r2SCAN meta-GGA run on hexagonal CdBaOS (P6_3mc) finished: shear modulus of elasticity = 22.1 GPa, tensile modulus = 58.6 GPa, transverse contraction ratio = 0.33, volumetric mass density = 5.17 g cm⁻³, modulus of hydrostatic compression = 54.7 GPa, universal elastic anisotropy index = 0.15